Task: estimate the PBEsol on rescaled r2SCAN geometries result for hydrogen trapped by the silicon vacancy in titanium disilicide (TiSi2) in Fddd (remark: not checked against measurements).
Answer: log10 of the vacancies per host atom needed to trap half of the H (100 °C) -10.6, log10 of the vacancies per host atom needed to trap half of the H (400 °C) -6.0 and log10 of the vacancies per host atom needed to trap half of the H (800 °C) -3.8

Task: estimate the transition-state theory on HSE06-D3(BJ)//r2SCAN+rVV10 result for bis(ethylcyclopentadienyl)ruthenium adsorbed on a full inhibitor layer of aniline (bound by aniline + OH* → C6H6N* + H2O; 4.5 per nm²), less one molecule per cell, on amorphous Al2O3 with 7.2 OH per nm² (1.11 nm² cell) (remark: not checked against measurements; crowded by its periodic images; one patch of a glass that a learned potential made; the slab has a lower form; with estimated vibrations).
Answer: Arrhenius activation energy of molecular desorption (250 °C) 0.68 eV, log10 of the rate constant of molecular desorption in s⁻¹ (150 °C) 10.1, log10 of the rate constant of molecular desorption in s⁻¹ (250 °C) 11.7 and log10 of the rate constant of molecular desorption in s⁻¹ (350 °C) 12.7

Task: estimate the PBE0-D3(BJ)//ωB97X-D3(BJ) result for the gas-phase ion-pair formation e⁻ + InEt2(hmds) → InEt2⁺ + hmds⁻ + e⁻ (hmds: bis(trimethylsilyl)amido) (remark: not checked against measurements).
Answer: thermochemical threshold energy at 0 K 6.72 eV

Task: estimate the r2SCAN+rVV10//rev-vdW-DF2 result for the dissociation step *RhCl(PF3) → *RhCl + *PF3 on the (111) facet of Rh (remark: this method puts whole depositions too far uphill; the slab's lower magnetic state isn't used).
Answer: reaction energy (each species adsorbed separately) 0.29 eV

Q: What does HSE06 on r2SCAN geometries give for an In atom (neighbours O at 2.10, 2.20, 2.23, 2.24 and 2.25 Å; H at 1.96 Å; nearest metal Zn at 3.08 Å; 1.96 Å from the defect) at an O vacancy holding one H (charge -1; as H on metal; the missing O was bonded to 3 In; nearest metals In at 1.5 Å, In at 2.2 Å, Ga at 2.5 Å, In at 2.7 Å and In at 3.5 Å) in amorphous indium gallium zinc oxide with an atomic ratio of In:Ga:Zn = 3:1:2 (remark: such values missed their lab check, which had only other elements; a learned potential made the glass; it may ionize in a larger cell; metals trap two of the electrons, and in HSE06 such forms are almost never as stable as charge +1; includes a lasting rearrangement of the glass)?
A: The quadrupole coupling C_Q of ¹¹⁵In is -167 MHz and the field-gradient asymmetry η is 0.37.

Q: What does r²SCAN give for a Zn atom (bonded to 4 O; 3.98 Å from the defect) at an O vacancy holding one H (charge -1; as H on metal; the missing O was bonded to 1 In and 3 Zn; nearest metals Zn at 2.0 Å, Zn at 2.1 Å, Zn at 2.4 Å, In at 2.5 Å and Zn at 3.1 Å) in a-In-Zn-O (cation ratio In:Zn = 1:3) (remark: such values missed their lab check; a learned potential made the glass; it may ionize in a larger cell; metals trap two of the electrons, and in HSE06 such forms are almost never as stable as charge +1; includes a lasting rearrangement of the glass)?
A: The quadrupole coupling C_Q of ⁶⁷Zn is 24.3 MHz and the field-gradient asymmetry η is 0.73.

Q: What does scalar-relativistic MP2 give for an isolated I⁰–Ba⁰ atom pair (lowest electronic state found, relative to the separate atoms) (remark: not checked against measurements)?
A: The interaction energy (1.6 Å apart) is 45.69 eV, the interaction energy (1.8 Å apart) is 22.67 eV, the interaction energy (2 Å apart) is 9.973 eV, the interaction energy (2.2 Å apart) is 3.154 eV, the interaction energy (2.4 Å apart) is -0.489 eV and the interaction energy (2.6 Å apart) is -2.368 eV.

Q: What does r2SCAN-D4//ωB97X-D3(BJ) give for the gas-phase addition of H2O to VOCl3 to form V(OH)2Cl3 (remark: not checked against measurements)?
A: The activation enthalpy at 298 K (from separated reactants, singlet path) is 103.1 kJ/mol.

Task: estimate the LAK on r2SCAN geometries result for an O atom (neighbours Zn at 1.85 Å (which has 3 O), Zn at 1.93 Å (4 O), In at 2.04 Å (4 O); 2.91 Å from the defect) at an O vacancy (charge 0; the missing O was bonded to 1 In and 1 Ga; nearest metals In at 1.6 Å, Ga at 1.6 Å, In at 3.2 Å, Zn at 3.6 Å and Ga at 3.8 Å) in InGaZnO4 in a low-density amorphous state at 4.75 g/cm³ (remark: such values missed their lab check; a learned potential made the glass).
Answer: quadrupole coupling C_Q of ¹⁷O 4.79 MHz and field-gradient asymmetry η 0.27

Task: estimate the harmonic transition-state theory on r2SCAN+rVV10//rev-vdW-DF2 result for the reaction cod* → cyclo[CCH2CH2CHCHCH2CH2CH]* + H* on Ru(0001) (cod: 1,5-cyclooctadiene) (remark: the same calculation in rev-vdW-DF2 missed its lab check on barriers).
Answer: log10 of the forward rate constant in s⁻¹ (200 °C) 12.5, log10 of the forward rate constant in s⁻¹ (300 °C) 12.6, log10 of the forward rate constant in s⁻¹ (400 °C) 12.7, log10 of the backward rate constant in s⁻¹ (300 °C, per site at unit coverages) 7.5 and log10 of the reaction probability per collision from the gas (300 °C) 0.0

Task: estimate the ωB97X-D3(BJ) result for the product complex of the gas-phase ligand exchange Cu(acac)2 + AlH(CH3)2 → CuH(acac) + Al(acac)(CH3)2 (doublet; acac: acetylacetonate).
Answer: entropy at 298 K and 1 bar relative to the separated reactants -185.8 J/(mol K), O-Al distance (additional bond between the two reactants) 2.10 Å, O-Al Mayer bond order (additional bond between the two reactants) 0.29, total Hirshfeld charge on the first reactant's atoms 0.28 e and net spin population on the first reactant's atoms 0.81

Task: estimate the r²SCAN result for a single Zn impurity in porous organosilicate glass (SiCOH) with methyl groups numbering two-thirds of the Si atoms (charge 0, mean over cells' lowest sites) (remark: not checked against measurements; the glass is a bond-switching model).
Answer: solution energy (against bulk Zn) 1.39 eV and solution energy (against a free Zn atom) -0.09 eV